Calculated properties

We ran r2SCAN on r2SCAN+rVV10 geometries on a surface Co atom (bonded to 9 Co, and to W of the adsorbate; 0.2 Å below the adsorbate-free surface's top heavy atom) beside intact adsorbed WF6 on bare Co(0001) (coverage 1.19 per nm²) (remark: partly dissociated, with a bond stretched by over 18%) and found that its Co Bader charge (ground state) is -0.20 e, its QTAIM charge of Co in the presence of the core hole, including the hole's charge is -0.26 e, its site-resolved Co spin moment in the electronic ground state is 1.47 Bohr magnetons and its local spin magnetic moment on Co in the core-hole state is 0.22 Bohr magnetons.
We ran r²SCAN on an additional cobalt atom in the amorphous TiSi₂O₆ matrix (charge +2, mean over cells) (remark: a learned potential made the glass) and found that its Bader atomic charge of Co at the migration starting point is 1.39 e, its total magnetisation at the starting point of the migration path is 3 Bohr magnetons, its minimum Co–neighbour separation at the beginning of the migration path is 1.90 angstrom and its strain energy of the amorphous host at the initial state of the hop is 2.62 eV.
When an extra Co atom in amorphous ZnSnO3 (charge +2, mean over cells' lowest sites) is calculated with r²SCAN (remark: a learned potential made the glass; charge or spin leaves the guest in some cells), the net Bader charge of Co is 1.42 e and the N↑ − N↓ is 3 Bohr magnetons.
When an additional cobalt atom in the amorphous Ge₂As₃Se₅ matrix (charge 0, mean over cells) is calculated with r²SCAN (remark: a learned potential made the glass; charge or spin leaves the guest in some cells; an electronic state is unsure), the atoms-in-molecules charge of Co at the migration TS is 0.49 e, the total spin moment at the transition state (TS) of the hop is 2 Bohr magnetons, the first-neighbor distance of Co at the saddle point for migration is 2.33 angstrom and the strain energy of the glass at the transition state of migration is 1.30 eV.
When a Co atom (in C12H10Co2O6; bonded to 5 C and Co, and to O of the surface) of reacted dicobalt hexacarbonyl tert-butylacetylene (rearranged) on bare monoclinic HfO2(-111) (coverage 0.76 per nm²) is calculated with r2SCAN on r2SCAN+rVV10 geometries (remark: other products may be lower), the Co Bader charge (ground state) is 0.81 e.